Simulation summary

Within r²SCAN, Pd<sub>4</sub>CuAl in C2/m, no. 12 is found to have an interband ε<sub>2</sub> at 3 eV of 9.7 and an interband ε<sub>2</sub> at 5 eV of 4.9.
Cs<sub>2</sub>Se<sub>2</sub>Br in C2/m, no. 12 was studied in r²SCAN+rVV10, where its E<sub>form</sub> equals -1.23 eV atom⁻¹.